rSCAN predicts that Al4HfZrC5 (R3m, No. 160) ((0001) biaxial strain, ε = +1.2%) has a density of states within about 0.4 eV of the Fermi energy of 0.140 states/eV per atom.
r2SCAN gives TiTaGeSi3 (C222, No. 21) a density of states within about 0.4 eV of the Fermi energy of 0.277 states/eV per atom.
PBE predicts that HfZr2TaN4 (P3m1) has a density of states within about 0.4 eV of the Fermi energy of 0.325 states/eV per atom.
r2SCAN predicts that Au3Cu5Sn8 (Pm, No. 6) (+3% uniaxial strain parallel to [001]) has a density of states within about 0.4 eV of the Fermi energy of 0.313 states/eV per atom.
r2SCAN predicts that GaBAsSb (P3m1, No. 156) has a density of states within about 0.4 eV of the Fermi energy of 0.073 states/eV per atom.
r2SCAN+rVV10 gives W3ZrSe8 (Pmm2, No. 25) a density of states within about 0.4 eV of the Fermi energy of 0.264 states/eV per atom.
PBEsol gives WCo2Al (Fm-3m, No. 225) (ferromagnetic order) (remark: doubtful) a density of states within about 0.4 eV of the Fermi energy of 0.919 states/eV per atom and a spin polarization near E_F of -24.01 %.
optB88-vdW gives Pb2HfNbO6 (P4/mmm, No. 123) (P4/mmm site ordering, fraction of unlike pairs = 67%) a density of states within about 0.4 eV of the Fermi energy of 0.405 states/eV per atom.
r2SCAN+D3(BJ) predicts that GaB5N3P3 (P3m1, No. 156) (remark: doubtful: the k-mesh, or the interpolation on it, may be too coarse) has a density of states within about 0.4 eV of the Fermi energy of 0.092 states/eV per atom.
r2SCAN predicts that Pb3C2Ge (P2_1, No. 4) has a density of states within about 0.4 eV of the Fermi energy of 0.198 states/eV per atom.
PBE gives HfNbSi2O8 (P2, No. 3) (-3.6% strain along the [100] axis, no transverse cell relaxation) (remark: doubtful: the average over energy may be far from the value at the Fermi level itself, and can even change the other way) a density of states within about 0.4 eV of the Fermi energy of 0.305 states/eV per atom.
GFN1-xTB (tight binding) predicts that NbWMo2S8 (Imm2, No. 44) ((010) biaxial strain, ε = +1%) (remark: doubtful: it relaxed to a cell whose proportions differ from the given one's by over 8%) has a density of states within about 0.4 eV of the Fermi energy of 0.302 states/eV per atom, an energy relative to the unstrained structure of 2.158 meV per atom and a mean in-plane stress σ_∥ (positive = tensile) of 1.749 GPa.
LDA predicts that LaWSb3 (Pbcm, No. 57) has a density of states within about 0.4 eV of the Fermi energy of 0.542 states/eV per atom.
PBE gives NiPdRh4S8 (F-43m, No. 216) (biaxially strained by +2.4% in the (001) plane, cell otherwise fixed) a density of states within about 0.4 eV of the Fermi energy of 0.675 states/eV per atom, an energy relative to the unstrained structure of 14.72 meV per atom and a mean in-plane stress σ_∥ (positive = tensile) of 5.372 GPa.
r2SCAN predicts that Sn2GeSiTe8 (Pmmm, No. 47) has a density of states within about 0.4 eV of the Fermi energy of 0.679 states/eV per atom.
r2SCAN predicts that VTaC2 (P-6, No. 174) (15 GPa) (remark: doubtful: the average over energy may be far from the value at the Fermi level itself, and can even change the other way) has a density of states within about 0.4 eV of the Fermi energy of 0.387 states/eV per atom.
r2SCAN predicts that Co2NiSi6 (Fmmm, No. 69) has a density of states within about 0.4 eV of the Fermi energy of 0.255 states/eV per atom.
PBE gives TaNbS5 (Pmm2, No. 25) a density of states within about 0.4 eV of the Fermi energy of 0.350 states/eV per atom.
r2SCAN gives RuCo3Si8 (Cmmm, No. 65) (10 GPa) a density of states within about 0.4 eV of the Fermi energy of 0.361 states/eV per atom.
PBE gives In2Al4N5Sb (P3m1, No. 156) (3 GPa) a density of states within about 0.4 eV of the Fermi energy of 0.111 states/eV per atom.
PBEsol gives MoV3O8 (C2/m) a density of states within about 0.4 eV of the Fermi energy of 0.599 states/eV per atom, a spin polarization near E_F of 35.98 % and a largest local magnetic moment (spin contribution) of 0.891 μB.
r2SCAN gives Sn2Re2S7Se (P3m1, No. 156) a density of states within about 0.4 eV of the Fermi energy of 0.349 states/eV per atom.
optB88-vdW gives Sn4Se5Te3 (Cm, No. 8) a density of states within about 0.4 eV of the Fermi energy of 0.346 states/eV per atom.
PBEsol predicts that cubic palladium diselenide (biaxially strained by -1.5% in the (111) plane, cell otherwise fixed) has a density of states within about 0.4 eV of the Fermi energy of 0.555 states/eV per atom.